Calculated properties

HISS gives interstitial N in monoclinic HfO2 in P21/c (net spin 0 μB at charge +1 and 1 μB at charge 0, in a metastable form at charge +1) an offset ΔQ of the potential energy curve minima for charge states +1 and 0 of 7.13 amu^½ Å and a maximum displacement of any atom between the q = +1 and q = 0 geometries of 0.93 Å. HISS predicts that interstitial Zn in diamond cubic Si in Fd-3m (net spin 0 μB at charge +2 and 1 μB at charge +1) has an offset ΔQ of the potential energy curve minima for charge states +2 and +1 of 0.28 amu^½ Å and a maximum displacement of any atom between the q = +2 and q = +1 geometries of 0.01 Å. HISS predicts that Ga on Si's site next to interstitial H in α-quartz SiO2 in P3221 (net spin 0 μB at charge 0 and 1 μB at charge -1) (remark: it has rearranged away from the named sites; one charge is never the lowest (negative U)) has an offset ΔQ of the potential energy curve minima for charge states 0 and -1 of 8.99 amu^½ Å and a maximum displacement of any atom between the q = 0 and q = -1 geometries of 0.88 Å. hybrid DFT (HSE06) predicts that a Mn atom occupying a Ga lattice site (Mn(Ga)) in wurtzite GaN (spin state with total moment 2 μB for defect charge +2 and 3 μB for defect charge +1) has an offset ΔQ of the potential energy curve minima for charge states +2 and +1 of 1.35 amu^½ Å and a maximum displacement of any atom between the q = +2 and q = +1 geometries of 0.15 Å.